NbCoSn half-Heusler | r2SCAN meta-GGA | hydrostatic piezoelectric coefficient: 0.0 pC/N | largest piezoelectric shear coefficient: 21.6 pC/N | largest coupling of a shear thickness vibration: 10.0 %
SbB3O6 (C2) | r2SCAN meta-GGA | hydrostatic piezoelectric coefficient: 12.5 pC/N | least principal strain coefficient in a field along the polar axis: -3.5 pC/N | largest piezoelectric shear coefficient: 26.8 pC/N | largest coupling of a shear thickness vibration: 15.7 % | sensing figure of a clamped film: 5.08 GV/m
tetragonal Cu2CdSiS4 (I-42m) | r2SCAN meta-GGA | hydrostatic piezoelectric coefficient: 0.0 pC/N | largest piezoelectric shear coefficient: 7.7 pC/N | largest coupling of a shear thickness vibration: 2.7 % | sensing figure of a clamped film: 3.7 GV/m
GaAs | r2SCAN meta-GGA | hydrostatic piezoelectric coefficient: 0.0 pC/N | largest piezoelectric shear coefficient: 4.0 pC/N | largest coupling of a shear thickness vibration: 0.8 % | sensing figure of a clamped film: 2.01 GV/m
monoclinic Na2ZnSiO4 (Pc) | r2SCAN meta-GGA | hydrostatic piezoelectric coefficient: 2.1 pC/N | largest piezoelectric shear coefficient: 19.7 pC/N | largest coupling of a shear thickness vibration: 18.0 %
Mg3ZnO4 (Cm) | r2SCAN meta-GGA | hydrostatic piezoelectric coefficient: 4.2 pC/N | largest piezoelectric shear coefficient: 27.2 pC/N | largest coupling of a shear thickness vibration: 30.4 %
hexagonal BaGeSi3O9 (P-6c2) | r2SCAN meta-GGA | hydrostatic piezoelectric coefficient: 0.0 pC/N | largest piezoelectric shear coefficient: 0.8 pC/N | largest coupling of a shear thickness vibration: 0.1 %
KSnAs (P63mc) | r2SCAN meta-GGA | hydrostatic piezoelectric coefficient: 5.3 pC/N | least principal strain coefficient in a field along the polar axis: 0.8 pC/N | largest piezoelectric shear coefficient: 10.0 pC/N | largest coupling of a shear thickness vibration: 1.5 %
chalcopyrite GaAlAs2 (I-42d) | r2SCAN+rVV10 | hydrostatic piezoelectric coefficient: 0.0 pC/N | largest piezoelectric shear coefficient: 2.1 pC/N | largest coupling of a shear thickness vibration: 0.2 %
tetragonal GeS2 (I-42d) | r2SCAN meta-GGA | hydrostatic piezoelectric coefficient: 0.0 pC/N | largest piezoelectric shear coefficient: 12.3 pC/N | largest coupling of a shear thickness vibration: 0.6 %
rhombohedral ScSbO3 (R3m) | r2SCAN meta-GGA | hydrostatic piezoelectric coefficient: 9.4 pC/N | least principal strain coefficient in a field along the polar axis: 2.4 pC/N | largest piezoelectric shear coefficient: 50.8 pC/N | largest coupling of a shear thickness vibration: 31.5 %
tetragonal Cd3BeS4 (I-42m) | r2SCAN meta-GGA | hydrostatic piezoelectric coefficient: 0.0 pC/N | largest piezoelectric shear coefficient: 7.87 pC/N | largest coupling of a shear thickness vibration: 2.5 %
Mg2TeSe (R3m) | r2SCAN+rVV10 | hydrostatic piezoelectric coefficient: 0.5 pC/N | least principal strain coefficient in a field along the polar axis: -2.4 pC/N | largest piezoelectric shear coefficient: 8.5 pC/N | largest coupling of a shear thickness vibration: 2.5 %
MgZnS2 (P-4m2) | r2SCAN+rVV10 | hydrostatic piezoelectric coefficient: 0.0 pC/N | largest piezoelectric shear coefficient: 7.9 pC/N | largest coupling of a shear thickness vibration: 3.3 %
zinc-blende MgO | r2SCAN meta-GGA | hydrostatic piezoelectric coefficient: 0.0 pC/N | largest piezoelectric shear coefficient: 8.9 pC/N | largest coupling of a shear thickness vibration: 12.2 %